First-principles data

P42/nmc-phase Hf<sub>0.5</sub>Zr<sub>0.5</sub>O<sub>2</sub> whose cation sites are 3.12% Sr and whose O sites are 1.56% vacant, the vacancies compensating the dopant, film constrained in plane to the (001) net of the polar phase, biaxially strained by -3%, own lowest-energy orientation, alloy modeled by one Zr<sub>16</sub>Hf<sub>15</sub>SrO<sub>63</sub> SQS
functional: r²SCAN+rVV10
ECN of Sr: 6.8
mean bond length of strontium atoms: 2.422 Å
ECN of Hf: 6.5
mean bond length of hafnium atoms: 2.114 Å
ECN of Zr: 6.5
mean bond length of zirconium atoms: 2.132 Å

uncovered Cu(111) compared with a SiOCH surrogate, methylated amorphous SiO<sub>2</sub> carrying 2.8 Si-bound CH<sub>3</sub> and 1.4 OH per nm², initial uptake of dicarbonyl(cyclopentadienyl)(ethyl)ruthenium after the inhibitor bis(dimethylamino)dimethylsilane (100 Pa; a full layer wherever it stays), precursor partial pressure 10 Pa
functional: transition-state theory on optB88-vdW//r²SCAN+rVV10 (no better than guessing on published processes)
remark: r2SCAN+rVV10 missed its lab check on sticking probabilities; first steps on ideal surfaces, not a film's selectivity; one patch of a glass that a learned potential made; the limits are for a further step that takes 1 s or no time; the slab may have a lower form; this approach missed its lab check on selectivity; uptake on Cu(111) may be too low
lower limit of log10 of the uptake-rate ratio Cu(111)/SiOCH at 150 °C: 8.6
lower limit of log10 of the uptake-rate ratio Cu(111)/SiOCH at 250 °C: 6.0
lower limit of log10 of the uptake-rate ratio Cu(111)/SiOCH at 350 °C: 3.3
upper limit of the log10 uptake-rate ratio Cu(111)/SiOCH at 150 °C: 13.5
upper limit of the log10 uptake-rate ratio Cu(111)/SiOCH at 250 °C: 10.0
upper limit of the log10 uptake-rate ratio Cu(111)/SiOCH at 350 °C: 8.0

ZrO<sub>2</sub>(-111) (monoclinic, clean surface), surface O atom (bonded to 3 Zr, and to Mo of the adsorbate; 0.9 Å below the adsorbate-free surface's top heavy atom) beside intact adsorbed MoO2Cl2, areal coverage of 0.75 per square nanometer
functional: r²SCAN+rVV10
remark: at best metastable, as a reacted form is lower
smallest bonded O–Zr distance: 2.13 Å
maximum O–Zr bond length: 2.24 Å
interatomic distance of the O-Mo bond (substrate to adsorbate): 2.41 Å

bare Co(0001), N atom (in C6H18N3Si; bonded to 2 C and Si) of reacted SiH(NMe2)3 (split into C6H18N3Si (on Co) and H (on Co)), coverage 1.19 per nm²
functional: r²SCAN on r²SCAN+rVV10 geometries
remark: other products may be lower
Bader charge on N in the ground state: -1.53 e

MoO(acac)(a) → MoO(a) + acac(a) on molybdenum(321), acac: acetylacetonate
functional: rev-vdW-DF2
remark: this method puts whole depositions too far uphill
ΔE<sub>r</sub> (each adsorbed species calculated separately): 0.17 eV

Si<sub>2</sub>N<sub>2</sub>O in non-crystalline form, reaction Si-N + HF → Si-F + H-N of one molecule with one Si-N bond, for one 1.73 Å bond between the attacked Si (bound to 3 O, 1 N) and the leaving N (bound to 3 Si, at 116° and 123° to the bond), selected for a low-energy transition state
functional: r²SCAN on r²SCAN+rVV10 geometries
remark: not checked against measurements; a learned potential made the glass
energy of the molecular precursor state relative to the gas-phase molecule plus the empty glass: -0.13 eV

tetragonal PbTiO3 [P4mm], As on Ti's site, with the pure elements as reservoirs
functional: hybrid DFT (HSE06)
remark: a hybrid suits this metal reservoir poorly; not checked against measurements
formation energy with the Fermi level at midgap: 6.70 eV
favoured charge state with the Fermi energy at the middle of the band gap: 1 e
formation energy (charge +1, Fermi level at VBM): 5.13 eV
formation energy (charge -1, Fermi level at VBM): 8.85 eV

elementary step CH<sub>2</sub>NH<sub>2</sub>* + * → CH<sub>2</sub>NH* + H* on C54-TiSi<sub>2</sub>(111) with Si termination
functional: RPBE//rev-vdW-DF2
E<sub>a</sub> from the adsorbed reactant: 1.09 eV

gas-phase dissociative ionization e⁻ + SnH3(vinyl) → SnH3 + C2H3⁺ + 2 e⁻
functional: PBE0-D3(BJ)//ωB97X-D3(BJ)
remark: not checked against measurements
thermochemical threshold at 0 K: 11.82 eV

transition state of the gas-phase reaction Si(CH3)3(N(CH3)2) + cyclo[NHSiH2NHSiH2] → Si(CH3)3(cyclo[NSiH2NHSiH2]) + HN(CH3)2, singlet path; second reactant: a molecular model of a silazane ring of two Si; surface modeled: silicon nitride
functional: ωB97X-D3(BJ)
bond-breaking Si···N distance: 1.90 Å
bond order (Mayer) of the Si–N bond undergoing cleavage: 0.74
bond-breaking H···N distance: 1.60 Å
bond order (Mayer) of the H–N bond undergoing cleavage: 0.22
forming Si–N bond length: 2.43 Å
Mayer bond index for the forming Si-N bond: 0.34

H loss from SiH<sub>3</sub>CH<sub>3</sub>* to give SiH<sub>2</sub>CH<sub>3</sub>* and H* on the Si-terminated (112) facet of tetragonal-phase MoSi<sub>2</sub> already carrying 14.5 F adatoms per nm², simulation cell of 1.24 nm² in the surface plane
functional: rev-vdW-DF2
remark: this method missed its lab check on clean surfaces' barriers; the layer has a lower arrangement that the search missed; the surface itself rearranges; the layer rearranges into a higher form than its reference, and a lower one may exist; may include a further rebuilding of the surface
transition-state energy relative to the gas-phase reactant: 0.57 eV

am-InGaZnO<sub>4</sub>, O atom (bonded to 3 In; 2.27 Å from the defect) at interstitial H (charge +1; as a hydroxyl; nearest metals In at 2.4 Å, In at 2.6 Å, Ga at 2.9 Å, In at 3.0 Å and Ga at 3.1 Å)
functional: LAK on r²SCAN geometries
remark: such values missed their lab check; a learned potential made the glass
electric quadrupole coupling constant C_Q of the O-17 nucleus: 4.03 MHz